DFT results

formula & case & functional & remark & result \\
\hline
W (110), bare & reaction HfCp(NMe2)3 → C11H22HfN3* + H* (by C-H scission; HfCp(NMe2)3 = (cyclopentadienyl)tris(dimethylamido)hafnium) at a full inhibitor layer of ethanethiol (bound by EtSH → C2H5S* + ½ H2; 6.1 per nm²), less one molecule per cell,, 1.48 nm² cell & optB88-vdW//r2SCAN+rVV10 & not checked against measurements; a product has no bond to the surface, and might desorb & reaction energy (from the separated reactants to the adsorbed products) -0.20 eV \\
α-cristobalite SiO$_{2}$(101) with 4.9 Q3 silanols (single Si-OH) per nm² & reaction O-AlMe2* + H → O-AlMe* + CH4 (ligand's removal by a hydrogen atom; following O-H* + AlMe3 → O-AlMe2* + CH4; the grafted Al is bonded to one O and one OH of the surface), 1.63 nm² cell & r2SCAN+rVV10 & - & zero-point correction to the activation barrier (from the adsorbed state) 0.12 eV; zero-point correction to the transition-state energy (relative to the separated reactants) 0.14 eV; zero-point correction to the adsorption energy before reaction 0.02 eV; zero-point correction to the reaction energy (from the separated reactants to the separated products) 0.23 eV \\
amorphous InGaZnO4 & O atom (bonded to 3 In and 1 Zn; 3.33 Å from the defect) at interstitial H (charge -1; as a hydroxyl; nearest metals Zn at 2.5 Å, Ga at 2.7 Å, Zn at 2.7 Å, In at 2.8 Å and Zn at 2.8 Å) & HSE06 on r2SCAN geometries & such values missed their lab check; a learned potential made the glass; metals trap two of the electrons, and in HSE06 such forms are almost never as stable as charge +1; includes a lasting rearrangement of the glass & quadrupole coupling C_Q of ¹⁷O 2.72 MHz \\
orthorhombic tantalum(V) nitride & interstitial ruthenium (Ru$_{i}$) & r2SCAN with HSE06 band edges & a lower state may be missing; a charge may not be stable; a further charge may be stable & highest stable charge 6 e \\
oxygen vacancy (V_O) in amorphous indium zinc oxide with In:Zn = 1:3 & 153-atom sample no. 5 & r2SCAN + transition-state theory & a learned potential made the glass; not checked against measurements & log10 of the defect's diffusivity in cm²/s (charge +2, at 100 °C) -15.1; log10 of the defect's diffusivity in cm²/s (charge +2, at 200 °C) -12.1; log10 of the defect's diffusivity in cm²/s (charge +2, at 300 °C) -10.1; log10 of the defect's diffusivity in cm²/s (charge +2, at 400 °C) -8.7 \\
amorphous gallium-zinc oxide (1:5 Ga:Zn) & O atom (bonded to 1 Ga and 3 Zn at 1.88 to 2.11 Å), defect-free, quenched sample 2 & DFT-r2SCAN & such values missed their lab check; a learned potential made the glass & quadrupole coupling C_Q of ¹⁷O 2.34 MHz; field-gradient asymmetry η 0.74 \\
surface reaction CHCHCHC* + O* ⟶ CCHCHC* + OH* on the Ru(0001) slab & - & rev-vdW-DF2 & not checked against measurements & reaction energy (each species adsorbed separately) 0.48 eV \\
dissociation of adsorbed SiI$_{3}$OC(CH$_{3}$)(CHC(CH$_{3}$)(O)) into adsorbed SiI$_{2}$OC(CH$_{3}$)(CHC(CH$_{3}$)(O)) and an adsorbed I atom on the Si-terminated (111) surface of NiSi$_{2}$ & - & harmonic transition-state theory on rev-vdW-DF2 & this method missed its lab check on barriers; a lower, chelated state may have been missed & log10 of the forward rate constant in s⁻¹ (200 °C) 8.3; log10 of the forward rate constant in s⁻¹ (300 °C) 9.2; log10 of the forward rate constant in s⁻¹ (400 °C) 9.8 \\
gaseous Ge(NHMe)(NEtMe) & name: (ethylmethylamido)(methylamido)germanium & ωB97M-V//ωB97X-D3(BJ) & - & change in the cation's energy on relaxing from the neutral's geometry -0.43 eV \\
the reaction MoCl4(g) + 2 H2O(g) → Mo(s) + O2(g) + 4 HCl(g) & - & rev-vdW-DF2 & this method missed its lab check, putting depositions too far uphill & electronic reaction energy 5.32 eV; reaction free energy with each gas at 1 bar (200 °C) 3.87 eV; reaction free energy with each gas at 1 bar (300 °C) 3.65 eV; reaction free energy with each gas at 1 bar (400 °C) 3.42 eV \\
initially clean anatase TiO$_{2}$(101) after substitution of 3.4 O atoms per nm², each by 2 Br & 1.16 nm² cell & r2SCAN+rVV10 & - & shift of the vacuum level from the unmodified surface (against the potential deep in the slab) 1.10 eV \\
amorphous mixed oxide of indium, gallium and zinc in the atomic proportions 5:1:3 & O atom (bonded to 3 In; 3.28 Å from the defect) at an O vacancy (charge 0; the missing O was bonded to 2 In, 1 Ga and 1 Zn; nearest metals In at 1.6 Å, In at 2.0 Å, Zn at 2.5 Å, Ga at 2.8 Å and Zn at 3.6 Å) & HSE06 on r2SCAN geometries & such values missed their lab check; a learned potential made the glass & quadrupole coupling C_Q of ¹⁷O 4.92 MHz \\
gas-phase bond fission of InHFCl yielding InHF + Cl & - & r2SCAN-D4//ωB97X-D3(BJ) & not checked against measurements & bond dissociation energy at 0 K 3.84 eV \\
amorphous mixed oxide of indium, gallium and zinc in the atomic proportions 2:1:2 & In atom (bonded to 5 O at 2.04 to 2.40 Å), defect-free, quenched sample 4 & HSE06 on r2SCAN geometries & such values missed their lab check, which had only other elements; a learned potential made the glass & quadrupole coupling C_Q of ¹¹⁵In 273 MHz \\
Si$_{28}$B$_{24}$N$_{54}$C$_{8}$H$_{10}$ model of amorphous SiBCN with 8 at.% hydrogen & one H2 molecule, at one cell's lowest site, centred 2.39 Å from the nearest atom of the undisturbed glass, closest contact H to H 2.31 Å, at rest & r2SCAN+rVV10 & the glass is a bond-switching model; for the intact gas, which may also react with the glass & Bader charge of the molecule -0.01 e; bond length in the molecule 0.750 Å; largest displacement of an atom of the glass 0.02 Å; strain energy of the glass 0.00 eV \\
Rb–Ag pair (neutral atoms, isolated) & lowest electronic state found, head-on collision, by centre-of-mass energy & scalar-relativistic Hartree-Fock & not checked against measurements & distance of closest approach (at 1000 eV) 0.672 Å; distance of closest approach (at 3000 eV) 0.4746 Å \\